Calculated properties

InGa₃N₂Sb₂ in C2, No. 5, Cd-for-In substitution, 1 in every 4 substituted / r2SCAN+rVV10+SOC (remark: doubtful: it includes the strain energy of another functional's geometry) / substitutional energy: 0.64 eV
ordered Hf₀.₅Ti₀.₅Zn in P4/mmm, No. 123, neutral Ti-on-Zn antisite, 32-atom cell, chemical potentials of the pure elements / PBEsol / E_form: 0.84 eV
IrNi₃(110) surface in P4/mmm, No. 123, thickness t = 5.5 Å / PBEsol+DMFT / largest persistent d-electron local moment in the paramagnet: 0.592 μB / largest unscreened (instantaneous) d-shell local moment: 1.051 μB / mass enhancement m*/m: 2.000
TaCr₂ in Fd3̄m, No. 227 / r2SCAN+rVV10 / density of states N(E) averaged over approximately EF ± 0.4 eV: 0.936 states/eV per atom
Ti4Ta4W3 in C2/m / PBEsol (remark: without LO-TO splitting) / highest phonon wavenumber at q = 0 (without LO–TO splitting): 237 cm⁻¹
CuC2N3 in Cmcm, Ir substituting for Cu, 1 in 6 / HISS / calculated energy separation between the highest filled and lowest empty states: 1.838 eV / total magnetization of the cell: 2 μB / largest atomic spin magnetic moment: 1.078 μB
SrPdIn(001) surface in Pnma, No. 62, thickness t = 8.5 Å / vdW-DF-cx (remark: doubtful: it includes the strain energy of another functional's geometry) / surface energy per unit area: 1.13 J/m²
Mn₂FeNi(100) surface in I4̄m2, No. 119, thickness t = 5.2 Å / PBEsol (remark: doubtful) / surface energy per unit area: 3.20 J/m²
CaS₂O₆ in R3, No. 146, sheet, 2-layer stack / LDA (remark: doubtful) / EA: 2.82 eV
VH₄O₂I₂ in C2/m, No. 12 / PBEsol / calculated density: 3.499 g/cm³ / average distance from each atom to its closest neighbor: 1.447 angstrom / unit-cell edge length b: 9.025 angstrom / unit-cell parameter c: 4.066 angstrom / I–neighbour distance averaged over the 2 closest atoms: 2.499 angstrom
lithium indium diselenide in I4₁/amd, No. 141, Te-for-Se substitution, 1 in every 16 substituted / HSE06 (remark: doubtful: it includes the strain energy of another functional's geometry) / substitutional energy: 0.75 eV
La₈PtAu₂ in C2/m, No. 12 / HSE06 / calculated Eg: 0.00 eV
IrCoCuAl, (110) film, thickness of about 8 Å, with substitution of the outermost Al by Ga / PBEsol+DMFT / largest persistent d-electron local moment in the paramagnet: 1.467 μB / largest unscreened (instantaneous) d-shell local moment: 1.790 μB / mass enhancement m*/m: 2.756
LiPbBr₃ in P2₁/m, No. 11 / HSE06 / calculated widest band gap in the vicinity of the Fermi level: 3.879 eV / calculated energy separation between the highest filled and lowest empty states: 3.879 eV
TaVCo₁₀Cu₄ in Cmmm, No. 65 / r²SCAN (remark: doubtful) / calculated density: 9.659 g/cm³ / average distance from each atom to its closest neighbor: 2.492 angstrom / a: 5.030 angstrom / unit-cell edge length b: 14.62 angstrom / unit-cell parameter c: 5.028 angstrom / V–neighbour distance averaged over the 12 closest atoms: 2.531 angstrom
Fe₂Co in P6̄m2, No. 187, Pd-for-Co substitution, 1 in every 18 substituted / PET-OMat-S (machine-learned potential) / substitutional energy: 0.30 eV
Co₂FeAl in Fm3̄m, No. 225, Pb-for-Co substitution, 1 in every 16 substituted / r²SCAN / density of states N(E) averaged over approximately EF ± 0.4 eV: 0.274 states/eV per atom / spin polarization near the Fermi level: 11.13 % / largest atomic spin magnetic moment: 3.080 μB
Hf4Fe in I4/m, (100) surface, 3.8 Å film / HSE06 / calculated Eg: 0.00 eV
zirconium germanate in I4₁/amd, No. 141, H-for-O substitution, 1 in every 24 substituted / HSE06 / calculated widest band gap in the vicinity of the Fermi level: 3.454 eV / calculated energy separation between the highest filled and lowest empty states: 0.977 eV / total magnetization of the cell: 1 μB / largest atomic spin magnetic moment: 0.132 μB
NiCuAl₂ in Fm3̄m, No. 225 / PBEsol (remark: without LO-TO splitting) / highest phonon wavenumber at q = 0 (without LO–TO splitting): 318 cm⁻¹
Sr2SnO4 in Cmce, Cd substituting for Sn, 1 in 4 / vdW-DF-C09 / total magnetization of the cell: 1.976 μB / largest atomic spin magnetic moment: 0.309 μB
Ta2CrMn3 in R-3m / r²SCAN (remark: doubtful) / density of states N(E) averaged over approximately EF ± 0.4 eV: 0.751 states/eV per atom / spin polarization near the Fermi level: 25.40 % / largest atomic spin magnetic moment: 2.335 μB
rock-salt TiC in Fm-3m / r2SCAN+D3(BJ) / density of states N(E) averaged over approximately EF ± 0.4 eV: 0.138 states/eV per atom
TaW2 in I4/mmm, neutral W vacancy, 27-atom cell, W-rich / r²SCAN / E_form: 4.13 eV
ordered In₁.₅Al₀.₅O₃ in P6̄m2, No. 187 / SevenNet-0 (machine-learned potential) / enthalpy of formation: -1.89 eV/atom
IrCo₄Ni₃(112̄0) surface in P3m1, No. 156, thickness t = 5.1 Å / r²SCAN / net spin moment: 1.39 μ_B/atom
AsTeS2 in P1, I substituting for S (site 1 of 4), 6.25% I / SCAN+rVV10 / calculated widest band gap in the vicinity of the Fermi level: 0.544 eV / calculated energy separation between the highest filled and lowest empty states: 0.000 eV
BaAu₄As₂(100) surface in C2/m, No. 12, thickness t = 4.0 Å / r2SCAN+D3(BJ)-ATM+SOC / vacuum work function: 3.93 eV
HoVO4 in I41/amd, (100) surface, 3.6 Å film / PBEsol+U+SOC / valence band maximum below the vacuum level: 7.09 eV
1T-titanium diselenide, C-for-Se substitution, 1 in every 18 substituted / r2SCAN+rVV10 / density of states N(E) averaged over approximately EF ± 0.4 eV: 0.248 states/eV per atom
CrB-type manganese monoboride, C-for-B substitution, 12.5% C-doped / r²SCAN / density of states N(E) averaged over approximately EF ± 0.4 eV: 0.365 states/eV per atom / spin polarization near the Fermi level: 2.79 % / total magnetization of the cell: 15.94 μB / largest atomic spin magnetic moment: 2.174 μB
ScCr₂AlS₆ in R3, No. 146, Cd-for-Al substitution, 1 in every 4 substituted / HSE06 / calculated widest band gap in the vicinity of the Fermi level: 1.145 eV / total magnetization of the cell: 23 μB / largest atomic spin magnetic moment: 3.059 μB